Simulation summary

| Formula | Case | Functional | Remark | C_Q (e²qQ/h) of ⁷¹Ga [MHz] | η (EFG) |
|---|---|---|---|---|---|
| low-density a-InGaZnO₄ model with ρ = 5.53 g·cm⁻³ | Ga atom (neighbours O at 1.90, 1.93, 1.93 and 1.98 Å; H at 1.68 Å; nearest metal Zn at 3.03 Å; 1.68 Å from the defect) at an O vacancy holding one H (charge -1; as H on metal; the missing O was bonded to 2 In and 1 Ga; nearest metals In at 1.4 Å, In at 2.1 Å, Ga at 2.7 Å, Ga at 3.2 Å and Zn at 3.2 Å) | HSE06 on r²SCAN geometries | such values missed their lab check; a learned potential made the glass; it may ionize in a larger cell; metals trap two of the electrons, and in HSE06 such forms are almost never as stable as charge +1 | 13.1 | 0.13 |